First-principles data

[DFT (PBE)] rhombohedral Na2Li2TeSe(11-20) slab (space group R3m), d_slab = 7.1 Å: VBM depth below vacuum = 4.40 eV
[r2SCAN+rVV10] Si(001) slab, 5.4 Å thick hydrogen-passivated film: VBM depth below vacuum = 5.56 eV
[PBEsol+D3] GaSb, (110)-oriented film, ~9 Å thick, outermost Sb replaced by Bi: VBM depth below vacuum = 3.94 eV
[AM05] monoclinic PbCrO4(001) slab (space group P21/c), d_slab = 10.4 Å (remark: doubtful): VBM depth below vacuum = 7.23 eV
[DFT (PBE)] rhombohedral GaAlO3(11-20) slab (space group R3c), d_slab = 9.8 Å: VBM depth below vacuum = 7.16 eV
[DFT-LDA] MgCdSe2 (space group P3m1), (11-20) surface, 4.3 Å film: VBM depth below vacuum = 6.35 eV
[DFT (PBEsol)] Mo2SeS3, two-dimensional structure: VBM depth below vacuum = 5.75 eV
[DFT-LDA] BiSb3Se2Te4 (space group Cm), (010) surface, 4.2 Å film: VBM depth below vacuum = 5.26 eV
[HSE06@PBE] cubic SrF2(111) slab (space group Fm-3m), d_slab = 10.0 Å: VBM depth below vacuum = 9.52 eV; vs experiment: SrF2 (Fm-3m): ionisation energy 10.96 eV (printed as work function, counted from valence band top)
[HSE06@PBE] InGaN2, (11-20) film, about 8 Å thick (on the ordered crystal's own axes): VBM depth below vacuum = 6.13 eV
[DFT (PBE)] beta-GaN(110) slab, d_slab = 6.4 Å: VBM depth below vacuum = 5.77 eV; vs experiment: GaN (P63mc): ionisation energy 7.5 eV (p-type; sum of electron affinity and band gap)
[DFT (PBEsol)] KLaTiO4 (space group P4/nmm), (100) surface, 9.5 Å film: VBM depth below vacuum = 4.50 eV